First-principles data

Within hybrid DFT (HSE06), BeSe$_{2}$Zn (space group No. 31) is found to have a computed band gap of 3.38 eV.
Within DFT (r2SCAN), CaN$_{10}$Nb$_{4}$Ti$_{2}$ (space group No. 8) is found to have a volume of 12.2 Å³ per atom.
Within DFT (r2SCAN), NaAlSi (space group P4/nmm) is found to have a surface energy of the lowest termination of the easiest face of 0.28 J/m² and a work function of the lowest termination of the easiest face of 2.13 eV.
lutetium iron garnet (Fe$_{5}$Lu$_{3}$O$_{12}$) was studied in a search for hops corrected in HSE06 (with a learned potential, which alone relaxed some or all structures), where its migration barrier for interstitial H along the easiest path, by HSE06 equals 0.47 eV.
an AsHTi$_{2}$(1 3 0) slab (space group No. 63) (slab: large) was studied in RPBE, where its adsorption energy of Cl by RPBE equals -1.76 eV, its adsorption energy of OH by RPBE equals -1.30 eV and its adsorption energy of Cl less that of OH by RPBE equals -0.46 eV.
Ti14V8SiCH3Se42 (space group R3) was studied in r²SCAN+rVV10 (remark: the magnetic order is undecided), where its net moment equals 0.10 μB per atom.
Within DFT (r2SCAN), the (021) surface of Rb8AuMo8Sb7O48 (space group C2) (remark: perhaps lowered by a distortion) is found to have a surface energy of 0.78 J/m².
Within r²SCAN+rVV10, As$_{22}$La$_{27}$Te$_{7}$ (space group No. 12) is found to have a volume of 31.4 Å³ per atom.